Computed values

The (110) surface of Tl2Cu2GeTe4 (space group Fmm2) (8.3 Å film) was studied in HSE06 hybrid DFT, where its nearest-neighbor distance averaged over all atoms equals 2.732 Å, its geometric slab thickness excluding atomic radii equals 7.313 Å and its shortest interatomic distance equals 2.551 Å.
GaAl2N2P (space group P3m1) was studied in r2SCAN meta-GGA, where its a equals 3.355 Å and its c-axis lattice parameter equals 16.64 Å.
Sn$_2$Mg$_2$P$_3$As (space group C2) was studied in HSE06 hybrid DFT, where its calculated maximum bandgap in the neighbourhood of the Fermi energy equals 1.894 eV and its calculated energy gap between occupied and unoccupied states equals 1.894 eV.
Ta2Nb2Ru (space group I4/mmm) was studied in vdW-DF3-opt1 (remark: doubtful: it includes the strain energy of another functional's geometry), where its formation enthalpy equals -0.22 eV per atom.
Within HSE06 hybrid DFT, Ta$_4$PbCd$_3$O$_{14}$ (space group R$\bar{3}$m) is found to have a calculated band-gap energy of 3.49 eV.
Within r2SCAN+rVV10, P incorporated on the Ge sublattice in scheelite ZrGeO$_4$ (1 out of 10) is found to have a calculated maximum bandgap in the neighbourhood of the Fermi energy of 3.575 eV and a calculated energy gap between occupied and unoccupied states of 0.329 eV.
Sc incorporated on the Pt sublattice (site 2 of 2) in D022 Pt$_3$V (space group I4/mmm) (1 out of 27) was studied in HSE06 hybrid DFT, where its average DOS within approximately ±0.4 eV of the Fermi level equals 0.531 states/eV per atom, its spin polarization around the Fermi energy equals 32.43 %, its total spin moment m$_s$ of the cell equals 12.89 μB and its maximum local spin moment equals 1.899 μB.
the Ru$_7$Nb$_6$Ta(110) surface (space group C2/m) (8.5 Å slab) was studied in BEEF-vdW, where its calculated band-gap energy equals 0.00 eV.
BiAg$_4$Ca (space group F$\bar{4}$3m) was studied in GGA-PBEsol, where its V/N equals 20.7 Å³/atom.
Within r2SCAN meta-GGA, the SnHf$_4$Ge(101) surface (space group P4/mcc) (8.4 Å slab) is found to have a surface energy per unit area of 1.81 J m⁻².
Within mBEEF, a neutral I-on-Te antisite in Cs$_2$TeCl$_4$I$_2$ (space group I4/mmm) (36-atom supercell, referenced to the pure elements) (remark: doubtful: it includes the strain energy of another functional's geometry) is found to have a formation energy of 2.91 eV.
Pt incorporated on the Au sublattice in In$_3$CuAu$_2$Y$_2$Ca (space group Cm) (1 out of 6) was studied in SOGGA11 (remark: doubtful: it includes the strain energy of another functional's geometry), where its substitution energy equals -0.58 eV.
A neutral Sn monovacancy in SnSi$_5$CGe$_5$ (space group Pmm2) (48-atom simulation cell) was studied in SOGGA11, where its average DOS within approximately ±0.4 eV of the Fermi level equals 0.144 states/eV per atom.
The (001) surface of Ca2LaIr (space group Pnma) (9.8 Å film) was studied in GGA-PBEsol, where its surface energy per unit area equals 0.82 J m⁻².
Within GGA-PBEsol, a neutral La monovacancy (12-fold site) in Pd$_5$La$_2$Si$_2$ (space group P4/mmm) (36-atom simulation cell) is found to have an average DOS within approximately ±0.4 eV of the Fermi level of 0.544 states/eV per atom.
Within r2SCAN+D3(BJ), an atomically thin sheet of TiHf$_3$S$_8$ (space group R$\bar{3}$m) (1 ML) is found to have an electron affinity (EA) of 5.52 eV.
P incorporated on the Te sublattice (site 2 of 2) in Cd$_5$SeTe$_4$ (space group I$\bar{4}$m2) (1 out of 12) was studied in r2SCAN meta-GGA, where its substitution energy equals 1.81 eV.
An atomically thin sheet of GaAgP$_2$S$_6$ (space group C2) (2L) was studied in HSE06+D3 (remark: doubtful), where its reciprocal of the direction-averaged inverse hole effective mass equals 0.748 mₑ.
the PdRb$_2$Cl$_3$I(110) surface (space group Amm2) (4.1 Å slab) was studied in GGA-PBEsol, where its electron affinity (EA) equals 3.68 eV.
Within GGA-PBEsol, Pt incorporated on the Co sublattice in CoV$_3$ (space group Pm$\bar{3}$n) (1 out of 8) is found to have an average DOS within approximately ±0.4 eV of the Fermi level of 1.075 states/eV per atom.
Within PET-OMat-S (machine-learned potential), Na incorporated on the K sublattice in NbKO$_3$ (space group Amm2) (1 out of 6) is found to have a substitution energy of 0.22 eV.
A neutral O interstitial in Sc10Ga3Bi3 (space group P-62m) (32-atom cell, from the pure elements) was studied in HSE06 hybrid DFT (remark: doubtful: it includes the strain energy of another functional's geometry), where its formation energy equals -5.54 eV.
InAuSb (space group P3m1) was studied in PET-OMAD-S (machine-learned potential), where its V/N equals 24.1 Å³/atom.
Ta incorporated on the W sublattice (site 2 of 3) in ReW$_3$S$_2$Se$_6$ (space group Pm) (1 out of 6) was studied in DFT-LDA, where its average DOS within approximately ±0.4 eV of the Fermi level equals 0.281 states/eV per atom.